Calculated properties

HISS gives Co on Hf's site in monoclinic HfO2 in P21/c (net spin 3 μB at charge +2 and 2 μB at charge +1, in a metastable form at charge +1) (remark: the same atoms are lower as another defect; the spin is unsure; a lower electronic state was found; such values missed their lab check) a Franck–Condon energy E_FC in final charge state +2, from the ground-state geometry of initial charge state +1 of 1.19 eV, a S (q = +2, from the q = +1 geometry) of 40, a ħω_eff, charge state q = +2, along the +2/+1 configuration coordinate of 24 meV, a Franck–Condon energy E_FC in final charge state +1, from the ground-state geometry of initial charge state +2 of 1.14 eV, a S (q = +1, from the q = +2 geometry) of 41 and a ħω_eff, charge state q = +1, along the +2/+1 configuration coordinate of 23 meV.
hybrid DFT (HSE06) predicts that a nearest-neighbor Hf_Si–H_i pair in α-quartz SiO2 in P3_221 (total magnetization (μB): 1 for q = 0, 0 for q = -1, metastable minimum for q = 0) (remark: one charge is never the lowest (negative U); such values missed their lab check) has a Franck–Condon energy E_FC in final charge state 0, from the ground-state geometry of initial charge state -1 of 2.09 eV and a Franck–Condon energy E_FC in final charge state -1, from the ground-state geometry of initial charge state 0 of 3.17 eV.
HISS gives a P_Si center in β-Si3N4 in P6_3/m (total spin moment of 0 μB in the -1 charge state and 1 μB in the -2 charge state) (remark: it has rearranged away from the named sites; one charge is never the lowest (negative U); from an extrapolated curve; such values missed their lab check) a Franck–Condon energy E_FC in final charge state -2, from the ground-state geometry of initial charge state -1 of 1.83 eV and a S (q = -2, from the q = -1 geometry) of 45.
DFT (r2SCAN) predicts that a nearest-neighbor Pt_Si–Sn_Si pair in Si (total spin moment of 0 μB in the 0 charge state and 1 μB in the -1 charge state) (remark: the spin is unsure; such values missed their lab check) has a Franck–Condon energy E_FC in final charge state 0, from the ground-state geometry of initial charge state -1 of 0.10 eV, a S (q = 0, from the q = -1 geometry) of 5.6, a ħω_eff, charge state q = 0, along the 0/-1 configuration coordinate of 18 meV, a Franck–Condon energy E_FC in final charge state -1, from the ground-state geometry of initial charge state 0 of 0.09 eV, a S (q = -1, from the q = 0 geometry) of 5.0 and a ħω_eff, charge state q = -1, along the 0/-1 configuration coordinate of 18 meV.